Calculations on a sheet of ordered HfSnSe$_{0.5}$S$_{1.5}$Te$_{2}$ with DFT-PBEsol yield a work function of 5.58 eV.
Calculations on the ordered Zr$_{0.5}$Ti$_{0.5}$Si$_{2}$(010) surface [Amm2, #38] (9.0 Å film) with DFT-r2SCAN yield a work function of 4.44 eV.
Calculations on the (001) surface of rock-salt HfN [Fm-3m] (11.2 Å film) with PW91 yield a work function of 2.27 eV. In experiments on HfN (Fm-3m), the work function is 3.7 eV.
With revPBE, we obtain for a (110) film of BP (about 8 Å thick, with Sb for the outermost P) a work function of 4.07 eV.
With DFT-PBEsol, we obtain for the simple cubic germanium(111) surface (6.2 Å film) a work function of 4.72 eV. Experiment gives Ge (Fd-3m) a work function of 4.8 eV (single crystal, (111) face, 300 K, cleaved surface, photoelectric).
Calculations on a sheet of InGaSe$_{3}$ [R3m, #160] (2 layers) with r2SCAN+rVV10 (remark: doubtful) yield a work function of 6.54 eV.
Calculations on the TaNb$_{2}$WO$_{8}$(010) surface [Cmm2, #35] (7.0 Å film) with DFT-PBEsol yield a work function of 4.93 eV.
Calculations on the PtCoAl(100) surface [I4mm, #107] (4.1 Å film) with DFT (LDA) yield a work function of 4.76 eV.